DFT results

## bare Mo(110), Mo atom (in Cl3MoO; bonded to O and 3 Cl, and to 3 Mo of the surface) of the adsorbed product of the step MoOCl4 → MoOCl3* + Cl*, coverage 0.89 per nm²
RPBE ΔSCF on r2SCAN+rVV10 geometries results
remark: its lab check passed, but had no case like this; the product may have lower forms; less sure for a transition metal in a compound
core-level Mo 3d5/2 binding energy (from the Fermi level, calibrated to one measured line): 228.52 eV
core-level Mo 3d5/2 binding-energy shift (relative to the substrate's own line): 0.63 eV